Computed values

When CaHf4Zn5 in P4/mmm, no. 123 is calculated with r²SCAN+SOC (remark: doubtful: it includes the strain energy of another functional's geometry), the heat of formation is -0.21 eV atom⁻¹.
We ran MACE-MPA-0 (machine-learned potential) on neutral Co on the Al site (Co_Al) in ScCoPdAl in F-43m, no. 216 (32-site supercell, all Δμ = 0 relative to the elemental phases) and found that its defect formation energy is 2.09 eV.
When the Mg5Pd6Sn(001) surface in P2/m, no. 10 (19.9 Å thick layer) is calculated with DFT-r2SCAN, the density of states within about 0.2 eV of the Fermi energy is 0.397 states/eV per atom.
When Y3Ir2RhZn3 in P-62m, no. 189 is calculated with DFT-r2SCAN, the density of states within about 0.4 eV of the Fermi energy is 0.465 states/eV per atom.
When Hg substituting for Cu (Hg_Cu) in YCuSnS3 in Ama2, no. 40 (1 out of 6) is calculated with DFT-HSE06 (remark: doubtful), the calculated max. energy gap near EF is 0.465 eV.
We ran HSE03 on Ga substituting for Si (Ga_Si) (site 1 of 4) in Sn4Si4C3Ge5 in P1, no. 1 (1 out of 8) and found that its density of states within about 0.4 eV of the Fermi energy is 0.074 states/eV per atom.
When NbMo3S4Se4 in P-6m2, no. 187 is calculated with MS-PBEl, the density of states within about 0.4 eV of the Fermi energy is 0.219 states/eV per atom.
We ran r²SCAN+SOC on ordered BiSeI0.75Cl0.25 in Pm, no. 6 (remark: doubtful: it includes the strain energy of another functional's geometry) and found that its enthalpy of mixing ΔH_mix from the Pnma end members BiSeI and BiSeCl is 8.222 meV atom⁻¹.
We ran DFT (LDA) on TiSn3NbS10 in P3m1, no. 156 and found that its density of states within about 0.4 eV of the Fermi energy is 0.234 states/eV per atom.
We ran DFT-r2SCAN on Se substituting for Cu (Se_Cu) in Cu2CdSiS4 in Pmn21, no. 31 (1 out of 8) (remark: doubtful: a label or description may not fit the structure that was computed) and found that its average bond length at the dopant site (4 nearest neighbors) is 2.725 Å.
When the (10-10) surface of Ti3Ir2In3 in P-62m (12.6 Å film) is calculated with BEEF-vdW, the density of states within about 0.2 eV of the Fermi energy is 0.611 states/eV per atom.
When Re substituting for Hf (Re_Hf) in AlB2-type HfB2 (1 out of 8) is calculated with DFT-PBEsol, the density of states within about 0.4 eV of the Fermi energy is 0.186 states/eV per atom.
When the YLuO3(0001) surface in R-3, no. 148 (9.9 Å thick layer) is calculated with DFT-PBEsol, the E_surf is 1.53 J/m^2.
When the YAuO2(10-10) surface in P63/mmc, no. 194 (6.1 Å thick layer) is calculated with DFT (LDA), the electron affinity (EA) is 2.90 eV.
When Sb substituting for Ru (Sb_Ru) in Heusler NbRu2Al (Sb doping level: 12.5%) is calculated with DFT-PBEsol, the density of states within about 0.4 eV of the Fermi energy is 0.668 states/eV per atom.
We ran SevenNet-0 (machine-learned potential) on Hf6CN in P-31c, no. 163 and found that its Voigt–Reuss–Hill shear modulus is 39.98 GPa, its Young's modulus (Voigt–Reuss–Hill average) is 110.1 GPa, its C11 is 198.0 GPa, its C12 is 118.7 GPa, its C13 is 127.1 GPa and its C33 is 205.0 GPa.
We ran DFT-r2SCAN on TaNO in I41md, no. 109 and found that its bulk modulus K is 222 GPa.
We ran SCAN+rVV10 on the SrIr2Si2(100) surface in P4/nmm, no. 129 (8.3 Å thick layer) (remark: doubtful: it includes the strain energy of another functional's geometry) and found that its E_surf is 1.71 J/m^2.
When the LiMoOsAl(110) surface in F-43m, no. 216 (6.4 Å thick layer) is calculated with r²SCAN+SOC, the E_surf is 2.46 J/m^2.
When MoFePt14 in P4/mmm, no. 123 is calculated with DFT-HSE06, the density of states within about 0.4 eV of the Fermi energy is 0.603 states/eV per atom, the electron spin polarization in an energy window around EF is -18.83 % and the highest spin magnetic moment among all atomic sites is 3.835 μB.
When Ge substituting for Sn (Ge_Sn) in Ba4PbSn3O12 in Im-3m, no. 229 (1 out of 6) is calculated with r²SCANh (remark: doubtful), the calculated max. energy gap near EF is 1.171 eV.
When neutral Ge on the Sn site (Ge_Sn) (next to 1 Ge, 2 Si and 1 Sn) in Sn5SiGe6 in P1, no. 1 (24-site supercell, all Δμ = 0 relative to the elemental phases) is calculated with MACE-MPA-0 (machine-learned potential), the defect formation energy is -0.04 eV.
We ran DFT-HSE06 on Pt substituting for Cu (Pt_Cu) in Nb4Cu3 in Cmmm, no. 65 (1 out of 12) and found that its substitutional energy is -1.79 eV.
When Co2Os2Ga in Cm, no. 8 is calculated with MACE-MPA-0 (machine-learned potential), the heat of formation is 0.10 eV atom⁻¹.